crystal	case	theory	remark	diffusion barrier of the Si_RhV_Rh pair along [-101] [eV]	diffusion barrier of the Si_RhV_Rh pair along [1-21] [eV]
silicon interfacial diffusion at the coincidence-lattice interface of Rh(111) against O-terminated SiO2 α-quartz (0001)	matched at 13:4 surface cells, rotated by 13.9°, SiO2 strained by -1.5% and -1.5%	PBEsol	the same calculation in r2SCAN missed its lab check; an idealized interface	1.45	1.45